DFT results

r2SCAN + T-matrix and Boltzmann transport predicts that a Mo_Si center in 3C-SiC (defects of charge +2 at 1 × 10²⁰ cm⁻³, no scattering by free electrons or holes) (remark: this method missed its lab check on dopants that give free carriers; may not be converged in the phonon mesh) has a κ_L (300 K, defect mass perturbation only) of 231 W m-1 K-1.